Calculated properties

compound & system & method & remark & result \\
\hline
gaseous GeH2(OH)2 & name: dihydroxygermane & G0W0@ωB97X-D3(BJ)//ωB97X-D3(BJ) & - & binding energy of occupied level 7 (counted from the highest, with levels of like energy grouped) 17.3 eV; binding energy of occupied level 8 (counted from the highest, with levels of like energy grouped) 19.6 eV \\
the reactant complex of the gas-phase ligand exchange AlF3 + SiH(CH3)3 → AlHF2 + SiF(CH3)3 & singlet & r²SCAN-D4//ωB97X-D3(BJ) & not checked against measurements & enthalpy at 298 K relative to the separated reactants -72.7 kJ/mol \\